optB88-vdW gives WPt (P4/mmm) (-4.5% uniaxial strain along [110]) a cell volume per atom of 15.5 A^3/atom.

DFT (PBEsol) gives Sc3Ga2AlN6 (Cm) a crystal density of 5.228 g/cm³, an average nearest-neighbor distance of 2.111 Å, a lattice constant a of 10.12 Å, a cell parameter along the b axis of 3.059 Å, a lattice constant c of 8.788 Å and an angle between the a and c axes of the conventional cell of 115.9 deg.